DFT results

Crystal  Case  Functional  Remark  ¹¹⁵In NQCC (C_Q) [MHz]  Electric-field-gradient (EFG) asymmetry η
InGaZnO4 (amorphous, low density, 4.75 g/cm³)  In atom (bonded to 5 O at 2.09 to 2.19 Å), sample 4, generated by quenching, no defect introduced  DFT (r2SCAN)  such values missed their lab check, which had only other elements; a learned potential made the glass; the sign means little, as η is near 1  228  0.94